compound	system	method	remark	quadrupole coupling C_Q of ⁶⁷Zn [MHz]
amorphous InGaZnO4 (cooled at 3 K/ps)	Zn atom (bonded to 4 O; 2.51 Å from the defect) at interstitial H (charge -1; as a hydroxyl; nearest metals Ga at 2.4 Å, Zn at 2.5 Å, Zn at 2.6 Å, In at 2.7 Å and In at 2.8 Å)	HSE06 on r2SCAN geometries	such values missed their lab check; a learned potential made the glass; metals trap two of the electrons, and in HSE06 such forms are almost never as stable as charge +1; includes a lasting rearrangement of the glass	18.9